Calculated properties

* CuNiRuTa (Pmmm, orthorhombic), point defect Pd_Cu, substitution level 1/8: DFT-PBEsol density of states within about 0.4 eV of the Fermi level 0.314 states/eV per atom
* gupeiite (triiron silicide), point defect Sb_Si, substitution level 1/8: WC density of states within about 0.4 eV of the Fermi level 0.899 states/eV per atom, spin polarisation near the Fermi level 18.32 %, net spin moment of the cell 37.56 μB, largest spin moment on one atom 2.450 μB
* Mn8N (Fm-3m, cubic), point defect C_N, substitution level 1/4: DFT-r2SCAN (remark: doubtful: the cells may be in different spin or electronic states, so their differences needn't come from the stated change) density of states within about 0.4 eV of the Fermi level 0.712 states/eV per atom, spin polarisation near the Fermi level -28.26 %, net spin moment of the cell 5.112 μB, largest spin moment on one atom 4.074 μB
* CLa5Pb3 (P63/mcm, hexagonal): BEEF-vdW density of states within about 0.4 eV of the Fermi level 0.872 states/eV per atom
* AgIrRu6 (P4/mmm, tetragonal): v2-sregTM density of states within about 0.4 eV of the Fermi level 1.178 states/eV per atom
* HfTi2N4 (Cmcm), neutral N vacancy (next to 4 Ti), 42-atom cell: DFT-r2SCAN density of states within about 0.4 eV of the Fermi level 0.099 states/eV per atom
* Ni6RuZn (P4/mmm, tetragonal), point defect V_Ni^{0} (next to 8 Ni and 4 Zn), simulation box of 32 atoms: DFT-r2SCAN density of states within about 0.4 eV of the Fermi level 1.312 states/eV per atom
* AlAu2 (Cmc21, orthorhombic): DFT-PBEsol density of states within about 0.4 eV of the Fermi level 0.286 states/eV per atom
* Si3Yb (I4/mmm, tetragonal), point defect V_Yb^{0} (12-fold site), simulation box of 64 atoms: DFT-HSE06 (remark: doubtful) density of states within about 0.4 eV of the Fermi level 0.308 states/eV per atom
* AlC2Nb4Zn (P-6m2, hexagonal), point defect Zr_Nb (site 1 of 2), substitution level 1/16: DFT-r2SCAN density of states within about 0.4 eV of the Fermi level 0.411 states/eV per atom
* Hf4N4TiV (Cm, monoclinic): DFT-r2SCAN density of states within about 0.4 eV of the Fermi level 0.432 states/eV per atom, shear modulus (Hill average) 137.8 GPa, Young's modulus (Hill average) 343.1 GPa, energy of mixing from Hf2TiN2 and Hf2VN2 in the C2/m structure 10.18 meV/atom, Poisson's ratio (Hill average) 0.244, longitudinal speed of sound in a polycrystal 6.001 km/s
* TiIrSi (Pnma): MVS density of states within about 0.4 eV of the Fermi level 0.590 states/eV per atom
* GaMg6Sn (P4/mmm, tetragonal), point defect V_Mg^{0} (next to 4 Ga and 8 Mg), simulation box of 32 atoms: DFT (LDA) density of states within about 0.4 eV of the Fermi level 0.384 states/eV per atom
* S5TeTi3 (P3m1, trigonal): vdW-DF-cx density of states within about 0.4 eV of the Fermi level 0.402 states/eV per atom
* Al2AsGa4N3P2 (R3, rhombohedral): DFT (LDA) density of states within about 0.4 eV of the Fermi level 0.084 states/eV per atom
* CaAg4Al6 (P-6m2), Cd substituting for Ag (9-fold site), 1 in 12: DFT-PBEsol density of states within about 0.4 eV of the Fermi level 0.303 states/eV per atom
* AuCo3Sb12 (R-3, rhombohedral), point defect Au_Sb^{0} (next to 2 Co), simulation box of 32 atoms: DFT-r2SCAN density of states within about 0.4 eV of the Fermi level 0.329 states/eV per atom
* GeSi2Ti6 (P31m, trigonal): HSEsol density of states within about 0.4 eV of the Fermi level 0.446 states/eV per atom
* Al3La3PdSi2 (P31m, trigonal): DFT-HSE06 density of states within about 0.4 eV of the Fermi level 0.383 states/eV per atom
* Ir3Nb (Pm-3m, cubic): DFT-r2SCAN density of states within about 0.4 eV of the Fermi level 0.387 states/eV per atom
* N2PtY2 (I4/mmm, tetragonal), point defect V_N^{0}, simulation box of 25 atoms: r2SCAN+SOC density of states within about 0.4 eV of the Fermi level 0.161 states/eV per atom
* parkerite-type Bi2Ni3Se2, point defect Al_Ni (site 1 of 3), substitution level 1/12: AM05 density of states within about 0.4 eV of the Fermi level 0.419 states/eV per atom
* Ni8PdPt6 (C2/m, monoclinic), point defect V_Ni^{0} (site 1 of 3), simulation box of 30 atoms: DFT-HSE06 (remark: doubtful: the cells may be in different spin or electronic states, so their differences needn't come from the stated change) density of states within about 0.4 eV of the Fermi level 0.384 states/eV per atom, spin polarisation near the Fermi level -34.50 %, net spin moment of the cell 21.56 μB, largest spin moment on one atom 1.347 μB
* Co9Ir5 (P3m1, trigonal), point defect Au_Ir (site 3 of 5), x_Au = 20%: BLYP density of states within about 0.4 eV of the Fermi level 1.210 states/eV per atom, spin polarisation near the Fermi level -17.64 %, net spin moment of the cell 14.79 μB, largest spin moment on one atom 1.643 μB